We ran r2SCAN on Ti2Ni2CuAl5 in P4/mbm and found that its g(EF) is 0.33 per eV per atom.